We ran r2SCAN+U on ferric arsenate (Cc) and found that its ρ is 2.99 g/cm3 and its formation energy with respect to competing phases is 47 meV atom⁻¹. In the lab, FeAsO4 (monoclinic, P21/c) shows a density of 4.32 g/cm³ (single crystal, specific gravity).
When Li$_{3}$OI (P6$_{3}$/mmc) is calculated with DFT (PBE), the ρ is 2.94 g/cm3, the formation energy with respect to competing phases is 81 meV atom⁻¹ and the cohesive energy E$_{c}$ is 3.37 eV atom⁻¹.
When Ir2MnSi (Fm-3m) is calculated with DFT (PBE), the ρ is 14.21 g/cm3, the formation energy with respect to competing phases is 160 meV atom⁻¹, the cohesive energy E$_{c}$ is 6.13 eV atom⁻¹ and the total DOS at the Fermi energy is 0.38 per eV per atom.
We ran DFT (r2SCAN) on KMn4As3 (P4/mmm) and found that its ρ is 4.56 g/cm3 and its cohesive energy E$_{c}$ is 3.36 eV atom⁻¹.